Simulation summary

Within CAM-B3LYP, Sn3Se2Te (space group Cmc21) (remark: doubtful) is found to have a theoretical band gap of 2.88 eV.